Calculated properties

According to DFT (PBEsol), HfO2 in the antipolar Pbca structure with a cation-site Si doping level of 6.25% (0 GPa, Hf30Si2O64 quasirandom supercell, single configuration) (remark: not checked against measurements) has an energy relative to the polar o-phase (Pca2_1) of 14.4 meV per formula unit.
At the HSE06 on r2SCAN geometries level, an O atom (bonded to 2 In, 1 Ga and 1 Zn; 3.48 Å from the defect) at interstitial H (charge -1; as H on metal; nearest metals Ga at 1.6 Å, In at 1.9 Å, Ga at 2.7 Å, Zn at 3.1 Å and Ga at 3.2 Å) in amorphous In-Ga-Zn oxide (In:Ga:Zn = 2:2:1) (remark: such values missed their lab check; a learned potential made the glass; usually not the lowest form at this charge) shows an electric quadrupole coupling constant C_Q of the O-17 nucleus of 4.51 MHz.
According to r2SCAN on r2SCAN+rVV10 geometries, one HCl molecule in Si36F8O68 model of FSG (SiOF) containing 7 atom % F (most stable location in one simulation box, center-to-nearest-atom distance in undisturbed glass: 3.23 Å, shortest contact: H···F 2.10 Å) (remark: not checked against measurements; the glass is a bond-switching model) has an energy of solution from the gas phase (negative if energetically favourable) of -0.22 eV.
At the DFT-LDA level, Zn and Hf co-doped wurtzite AlN (8.33% and 8.33% of cation sites, respectively) (0 GPa, Al40Zn4Hf4N48 quasirandom supercell, single configuration) (remark: the same calculation in r2SCAN+rVV10 missed its lab check) shows an ordinary component of the high-frequency dielectric tensor, E ⊥ c of 4.94 and an out-of-plane optical dielectric constant (parallel to c) of 5.26.
At the HISS level, an O vacancy holding two H in amorphous In-Ga-Zn oxide (In:Ga:Zn = 1:1:2) (mean over sites, Fermi level at the conduction band minimum, against ½O2 and ½H2) (remark: a learned potential made the glass; not checked against measurements) shows a formation energy at charge +2 of 3.74 eV and a formation energy at charge 0 of 3.68 eV.
According to B3LYP-D4/C-PCM with no outer waters, the [VF3(H2O)3]⁻ anion in water (quartet state, octahedral geometry) has a r(O–H) for the most positive H of 0.971 Å, an E_ZPE of 200.4 kJ/mol and a coordination number of V of 6.
At the HSE06 ΔSCF on r2SCAN+rVV10 geometries level, a Mo atom (in ClMoO2; bonded to 2 O and Cl, and to 3 O of the surface) of the adsorbed product of the step O-H* + MoO2Cl2 → O-MoO2Cl* + HCl on MgO(111) after surface hydroxylation, with 13.1 OH/nm² in bridging positions (surface concentration Γ = 1.09 nm⁻²) (remark: its lab check passed, but had no case like this; its calibration, in a metal, may not carry over; the product may have lower forms; less sure, as electrons probably drifted into a level that the hole pulls down; functionals disagree widely; less sure for a transition metal in a compound) shows a Mo 3d5/2 binding energy (referenced to the vacuum level of the adsorbate-free surface, calibrated to one measured line) of 235.60 eV.
According to r2SCAN+rVV10, the reaction AsH3(g) → AsH2* + H* (dissociative adsorption) at two neighbouring atoms of a step's edge (bare Si and bare Si) on stepped silicon (001)-(2×1) surface, nonrebonded SB edge structure, all other surface sites capped by H (periodic surface cell, 4.73 nm²) (remark: this method missed its lab check on barriers; a spin crossing wasn't calculated) has a ΔE‡ (from the adsorbed state) of 0.08 eV, a saddle-point energy relative to the separated reactants of -0.55 eV and an activation energy for the back reaction of 2.03 eV.